First-principles data

We ran HSE12s on Ba$_2$SrCu$_3$As$_3$ in No. 155 (R32 order with 58% unlike pairs) (remark: doubtful: it includes the strain energy of another functional's geometry) and found that its energy relative to the R32 order with 67% unlike pairs is -1.378 meV/atom.